Ti5Al2C3(0001) [R-3m] on HfO2(111) [Fm-3m] by r²SCAN+rVV10 → shortest distance across 2.12 Å, interface dipole 1.36 eV
NbN(100) [Fm-3m] on YPO4(110) [I4_1/amd] by r²SCAN+rVV10 → shortest distance across 2.32 Å, interface dipole -0.30 eV
ThSe(100) [Fm-3m] on SrTiO3(100) [Pm-3m] by r²SCAN+rVV10 (remark: this method failed a lab check: work of separation) → work of separation 1.89 J/m²
Bi(0001)/ZnWO4(010) by r²SCAN+rVV10 (remark: this method failed a lab check: a work of adhesion's change between two substrates) → work of separation 0.33 J/m², work of adhesion (at most twice the metal's surface energy) 0.33 J/m², contact angle 87 degrees
I-42d CuAlSe2(101) on I-42d CuInS2(101) by r²SCAN+rVV10 (remark: not checked against measurements) → valence offset (film less substrate) -0.02 eV, conduction offset (film less substrate) 1.15 eV
BeS(110) [F-43m]/ScAlN2(110) [Pmc2_1] [wurtzite (10-10)] by r²SCAN+rVV10 with HSE06 band edges → valence offset (film less substrate) 0.32 eV, conduction offset (film less substrate) 0.19 eV
MgF2(100) [P4_2/mnm] on Nb(100) [Im-3m] by r²SCAN+rVV10 (remark: an idealized interface; this method failed its lab check) → inverse interface capacitance with relaxed ions -3.1 m²/F, added equivalent oxide thickness with relaxed ions -1.1 Å
ZrO2(001) [P4_2/nmc]/BaTiO3(100) [P4mm] by r²SCAN+rVV10 with HSE06 band edges → valence offset (film less substrate) -0.99 eV, conduction offset (film less substrate) 1.42 eV